{"compound": "VNbS4", "space_group": "#65", "method": "GGA-PBEsol", "lattice constant a [Å]": 8.217, "lattice constant b [Å]": 8.279, "lattice constant c [Å]": 3.216, "density [g/cm³]": 4.131, "mean distance to the nearest neighbour [Å]": 2.331, "shortest distance between two atoms [Å]": 2.290}
{"compound": "Ga6PAs5", "space_group": "#156", "system": "In dopant on a Ga site (In_Ga) (site 1 of 6), 1 in every 18 substituted", "method": "r²SCAN", "lattice constant a [Å]": 3.985, "lattice constant c [Å]": 19.72, "mean distance from the doped site to its 4 nearest neighbours [Å]": 2.571, "change in volume per atom [%]": 1.210}
{"compound": "AlTaO4", "space_group": "#65", "system": "Hf dopant on a Ta site (Hf_Ta), 1 in every 4 substituted", "method": "GGA-PBEsol", "lattice constant a [Å]": 6.428, "lattice constant b [Å]": 6.505, "lattice constant c [Å]": 3.003, "mean distance from the doped site to its 6 nearest neighbours [Å]": 2.052, "change in volume per atom [%]": 1.097}
{"compound": "Na2Te", "system": "(110) film, about 8 Å thick", "method": "GGA-PBE", "lattice constant a [Å]": 5.177, "lattice constant b [Å]": 7.321, "mean distance to the nearest neighbour [Å]": 3.101, "height between the outermost atoms [Å]": 5.184}